Computed values

ZnInSn in F-43m, #216, (1 1 0) face, 18.6 Å thick by PBEsol => density of states within about 0.2 eV of the Fermi level 0.452 states/eV per atom
V<sub>3</sub>C<sub>2</sub> in R-3c, #167, (0001) face, 6.8 Å thick by PBEsol+DMFT => largest lasting moment of a d shell in the paramagnet 0.579 μB, largest instantaneous moment of a d shell 1.875 μB, mass enhancement of the quasiparticles 1.549
K2MnSe2 in Ibam, neutral H interstitial, 30-atom cell by r2SCAN (remark: not the ground state) => theoretical widest gap near the Fermi level 1.319 eV, theoretical gap between filled and empty levels 1.319 eV
Au<sub>12</sub>CuIn<sub>3</sub> in P4/mmm, #123, neutral indium antisite on the gold site (site 1 of 5), 32-atom host supercell, chemical potentials taken from the elemental phases by WC (remark: doubtful: it includes the strain energy of another functional's geometry) => formation energy -0.35 eV
InSnBi, (100)-oriented slab, ≈9 Å thick, In → Au substitution at the outermost In sites by HSE06 => theoretical band gap 0.00 eV
CdZn<sub>2</sub>S<sub>2</sub>Te in P3m1, #156, neutral zinc antisite on the cadmium site, 24-atom host supercell, chemical potentials taken from the elemental phases by HSE06 (remark: doubtful: it includes the strain energy of another functional's geometry) => formation energy -0.33 eV
ordered Fe<sub>4</sub>NiIn<sub>0.5</sub>Ga<sub>1.5</sub> in Pm, #6 by PBEsol => mean distance from Ga to its 14 nearest neighbours 2.673 Å, mean distance from In to its 14 nearest neighbours 2.726 Å
RbK2Bi in #225 by HSE06 => theoretical widest gap near the Fermi level 0.748 eV, theoretical gap between filled and empty levels 0.748 eV
SrScIn, (100)-oriented slab, ~7 Å thick, indexed on the ordered crystal's axes, outermost In replaced by Al by PBEsol => density of states within about 0.2 eV of the Fermi level 1.087 states/eV per atom
MnFe2MgN in P4/mmm by PET-OMat-S (machine-learned potential) => elastic constant C44 57.35 GPa, Poisson's ratio (Hill average) 0.085, longitudinal speed of sound in a polycrystal 4.832 km/s, transverse speed of sound in a polycrystal 3.254 km/s, elastic Debye temperature 473.1 K
KAlTe2 in C2/c by r2SCAN => mean distance from K to its 8 nearest neighbours 3.797 Å
ordered CdSe<sub>0.75</sub>S<sub>0.25</sub> in Amm2, #38 by PBEsol => energy of mixing from CdSe and CdS in the P42/mnm structure 4.407 meV/atom
AgZn<sub>2</sub>AlSe<sub>4</sub> in I-42m, #121, (1 0 0) face, 11.5 Å thick by r2SCAN => ionization potential 6.00 eV
NiPtBi<sub>2</sub>O<sub>8</sub> in P2/m, #10 by r2SCAN+rVV10 => density of states within about 0.4 eV of the Fermi level 0.161 states/eV per atom, spin polarisation near the Fermi level -4.36 %, largest spin moment on one atom 1.574 μB
paratellurite (TeO<sub>2</sub>), bismuth dopant on a tellurium site, on 1 of 8 sublattice sites by Hartree-Fock (remark: doubtful) => theoretical widest gap near the Fermi level 5.213 eV [experiment: undoped TeO2 (α, P41212): optical gap 3.75 eV]
CdHg3Mg2O6 in P1 by MS0 (remark: doubtful: it includes the strain energy of another functional's geometry) => energy of mixing from Hg2MgO3 and Cd2MgO3 in the Cmc21 structure -2.135 meV/atom
Pb6SnSSe6 in Cm, neutral Pb vacancy (site 4 of 6), 42-atom cell, from the pure elements by r2SCAN => formation energy 1.88 eV
Rb<sub>2</sub>SrSn<sub>2</sub>Se<sub>4</sub> in C2/m, #12, (1 0 0) face, 7.9 Å thick by TM => ionization potential 4.66 eV
half-Heusler ScNiSb in F-43m, (110) surface, 12.8 Å film by r2SCAN => electron affinity 3.69 eV
CrTiZrN<sub>3</sub> in I4mm, #107 by r2SCAN => volume 10.4 Å³/atom
Rh2In2Sn in P4/mbm by HISS+SOC => density of states within about 0.2 eV of the Fermi level 0.331 states/eV per atom
β-NaGaO<sub>2</sub>, (0 1 0) face, 3.6 Å thick by r2SCAN+rVV10 => ionization potential 5.59 eV
LaNiBi in P6<sub>3</sub>/mmc, #194 by r2SCAN+SOC => density of states within about 0.4 eV of the Fermi level 0.502 states/eV per atom
ordered Ga<sub>0.625</sub>Al<sub>0.375</sub>N in Pm, #6, indium dopant on a gallium site (site 2 of 5), In doping level: 10% by HSE06 => lattice constant a 5.137 Å, lattice constant b 3.175 Å, lattice constant c 11.01 Å, mean distance from the doped site to its 4 nearest neighbours 2.094 Å, change in volume per atom 2.054 %